We ran r2SCAN+rVV10 on Sr$_{2}$HfS$_{4}$ (P2$_{1}$/c, #14) and found that its formation energy is -2.16 eV/atom.

We ran hybrid DFT (HSE06) on Sr3La3Al3Ti2ReO18 (Cm) and found that its largest atomic moment is 1.40 μB, its magnetisation is 0.00 T and its lead of parallel spins over the best other order is -36 meV per magnetic atom.

When Hf$_{2}$SiN$_{4}$ (P2$_{1}$/c, #14) is calculated with DFT (r2SCAN), the magnetic moment is 0.00 μB/atom.

We ran r2SCAN+rVV10 on BiGeTe3 (P-31m) and found that its formation energy is -0.19 eV/atom.

We ran DFT (r2SCAN) on a (321) slab of Nb$_{3}$Ni (Pm$\bar{3}$n, #223) (ISPIN = 1) and found that its work function is 3.83 eV.

When a (11$\bar{2}$0) slab of ZrNb$_{2}$Fe$_{4}$Co (R3m, #160) is calculated with DFT (r2SCAN), the surface energy is 2.53 J/m2.

We ran r2SCAN+rVV10 on CuInAlTe$_{4}$ (P222$_{1}$, #17) and found that its formation energy is -0.36 eV/atom.

We ran DFT (r2SCAN) on KNa$_{2}$Sc$_{2}$TiSe$_{6}$ (P31m, #157) (remark: the magnetic order is undecided) and found that its largest atomic moment is 0.86 μB, its magnetisation is 0.04 T and its lead of parallel spins over the best other order is 0.0 meV per magnetic atom.